Al5P2As3 (#160), -0.5% biaxial strain in the (0001) plane by r²SCAN => harmonic mean of the directional hole effective masses 0.319 m₀
Al4As3Sb (#156) by GGA-PBEsol => harmonic mean of the directional hole effective masses 0.262 m₀, GH 34.61 GPa, Young's modulus E in the Hill approximation 88.40 GPa, elastic stiffness constant C11 116.8 GPa, elastic stiffness constant C12 45.08 GPa
cubic PbZrO3 (Pm-3m) by GGA-PBEsol (remark: doubtful) => harmonic mean of the directional hole effective masses 1.572 m₀
Al4PAs2Sb (#6) by GGA-PBE => harmonic mean of the directional hole effective masses 0.369 m₀, GH 37.98 GPa, Young's modulus E in the Hill approximation 95.34 GPa, VRH Poisson's ratio 0.255, empirically predicted hardness HV 5.734 GPa
NaCl-type potassium bromide, at 1 GPa by PBE+D3(BJ) => harmonic mean of the directional hole effective masses 1.221 m₀
Ga3AlN4 (#38) by DFT-LDA => harmonic mean of the directional hole effective masses 0.444 m₀
BePb3S3Se (R3m) by GGA-PBEsol => harmonic mean of the directional hole effective masses 0.576 m₀
BAl2PAs2 (#44) by PBE+D3(BJ) (remark: doubtful) => harmonic mean of the directional hole effective masses 0.265 m₀